Computed values

Formula & Space group & System & Functional & Remark & Result \\
\hline
monoclinic lead manganese bromide (PbMn$_{2}$Br$_{6}$) & C2/m, no. 12 & 2D form, 2-layer stack & LDA & doubtful & hole effective mass (harmonic mean over directions) 0.769 m_e \\
NaAg2Bi3ZrS8 & C2/m & - & PBEsol & - & hole effective mass (harmonic mean over directions) 0.217 m_e; ΔE$_{mix}$ vs. R$\bar{3}$m Ag$_{3}$Bi$_{3}$ZrS$_{8}$ and R$\bar{3}$m Na$_{3}$Bi$_{3}$ZrS$_{8}$ 7.443 meV/atom \\
orthorhombic barium gold tin sulfide (BaAu$_{2}$SnS$_{4}$) & I222, no. 23 & - & r2SCAN & - & hole effective mass (harmonic mean over directions) 0.604 m_e \\
monoclinic NaPSe$_{3}$ & C2/m, no. 12 & - & PBEsol & - & hole effective mass (harmonic mean over directions) 0.474 m_e \\